Calculations on monoclinic C12H16CdN2S8 (space group #12) with rVV10 (remark: doubtful) yield a hole mass (harmonic mean over directions) of 2.499 m_e.
Calculations on orthorhombic mercury(II) oxide ((010) in-plane biaxial strain of -0.8%) with r2SCAN+D3(BJ) (remark: doubtful) yield a hole mass (harmonic mean over directions) of 1.206 m_e.
Calculations on rhombohedral VGa3O7 (space group #160) with PBEsol yield a hole mass (harmonic mean over directions) of 2.029 m_e.
Calculations on BaSrP2F10 (space group Imm2) with r2SCAN yield a hole mass (harmonic mean over directions) of 1.391 m_e.
Calculations on orthorhombic silver tricyanomethanide (space group #46) (under an applied pressure of 2 GPa) with MS1 (remark: doubtful) yield a hole mass (harmonic mean over directions) of 2.385 m_e.
Calculations on orthorhombic Mg4SSe3 (space group #25) with GLLB-SC (remark: doubtful) yield a hole mass (harmonic mean over directions) of 1.017 m_e.
Calculations on rhombohedral Zn8SeTe7 (space group #160) with PBEsol yield a hole mass (harmonic mean over directions) of 0.197 m_e.
Calculations on CdSn3S3Se (space group R3m) with r2SCAN (remark: doubtful: the gap is so narrow that the bands may be inverted) yield a hole mass (harmonic mean over directions) of 0.329 m_e.
With r2SCAN, we obtain for Au5YS4 (space group P-1) a hole mass (harmonic mean over directions) of 0.807 m_e.
Calculations on rhombohedral lithium scandate (space group #166) with r2SCAN yield a hole mass (harmonic mean over directions) of 1.175 m_e.
Calculations on rhombohedral Be2BaNa2F8 (space group #166) with SG4 (remark: doubtful) yield a hole mass (harmonic mean over directions) of 8.134 m_e.
With r2SCAN+rVV10, we obtain for GaS (space group R-3m) (-2% biaxial strain in the (10-10) plane) a hole mass (harmonic mean over directions) of 0.455 m_e.
Calculations on tetragonal MoLa2O6 (space group #121) (under an applied pressure of 3 GPa) with PBEsol (remark: doubtful) yield a hole mass (harmonic mean over directions) of 2.036 m_e.
With r2SCAN, we obtain for Na5NpO6 (space group C2/m) (+2.25% biaxial strain in the (100) plane) a hole mass (harmonic mean over directions) of 3.283 m_e, an energy relative to the unstrained cell of 4.973 meV/atom and a mean in-plane stress, positive in tension of 2.656 GPa.
With r2SCAN+D4, we obtain for triclinic C6H8I4Hg2N2 (space group #2) (remark: doubtful) a hole mass (harmonic mean over directions) of 1.376 m_e.
Calculations on rhombohedral AlCoLa2O6 (space group #148) with r2SCAN yield a hole mass (harmonic mean over directions) of 3.392 m_e.